Crystal, Symmetry, Functional, Result
orthorhombic Y2ScRuGa3Ge2, Amm2, r²SCAN, ρλ along the worst axis 59.8 ×10⁻¹⁶ Ω m²
orthorhombic La2Ru2Al, Immm, r²SCAN, ρλ along the worst axis 26.1 ×10⁻¹⁶ Ω m²
BaPt2GeSb, P21/m, r²SCAN, ρλ along the worst axis 39.4 ×10⁻¹⁶ Ω m²
orthorhombic SrCu3Al2, Cmcm, r²SCAN, ρλ along the worst axis 21.1 ×10⁻¹⁶ Ω m²
orthorhombic Fe3Rh3Ir2, Pmmm, r²SCAN, ρλ along the worst axis 15.7 ×10⁻¹⁶ Ω m²
tetragonal Y2Rh4Ga3Ge, P-4m2, r²SCAN, ρλ along the worst axis 29.6 ×10⁻¹⁶ Ω m²
tetragonal Sc5CoRu4, P4/mmm, r²SCAN, ρλ along the worst axis 16.9 ×10⁻¹⁶ Ω m²; spin polarisation of the current 4 %
monoclinic Au6InAl, C2/m, r²SCAN, ρλ along the worst axis 12.4 ×10⁻¹⁶ Ω m²
rhombohedral La2RhAg, R-3m, r²SCAN, ρλ along the worst axis 36.0 ×10⁻¹⁶ Ω m²
tetragonal CaCu4P3, P4/mmm, r²SCAN, ρλ along the worst axis 18.9 ×10⁻¹⁶ Ω m²
Ca2Pt3AgAl4, P-4m2, r²SCAN, ρλ along the worst axis 24.5 ×10⁻¹⁶ Ω m²
orthorhombic Ag2NiPO4, Pmn2_1, r2SCAN+U, ρλ along the worst axis 843 ×10⁻¹⁶ Ω m²
orthorhombic AgAu, Pmmn, r²SCAN, ρλ along the worst axis 10.7 ×10⁻¹⁶ Ω m²
hexagonal Ba2Sr3As3, P6_3/mcm, r2SCAN+rVV10, ρλ along the worst axis 417 ×10⁻¹⁶ Ω m²; spin polarisation of the current -28 %
orthorhombic La2Ni5Zn5, Pmmm, r²SCAN, ρλ along the worst axis 19.7 ×10⁻¹⁶ Ω m²
hexagonal Hf3Fe2In3, P-62m, r²SCAN, ρλ along the worst axis 40.1 ×10⁻¹⁶ Ω m²; spin polarisation of the current 50 %